Simulation summary

BiCoLa3 (R-3m), point defect Si(Bi), 1/7 substitution; PET-OMat-S (machine-learned potential); substitution energy 1.4 eV
Rb2ThPbS4 (P2/m), Sn substituting for Pb, 1 in 4; r2SCAN+rVV10+SOC; substitution energy 0.3 eV
Mo3VGe5Si3 (Pm), point defect Al(Ge) (site 1 of 5), 1/10 substitution; HSE06; substitution energy 0.2 eV
ZrHf3Se3Te5 (P3m1), point defect I(Te) (site 1 of 5), 1/20 substitution; r2SCAN+D3(BJ); substitution energy -0.3 eV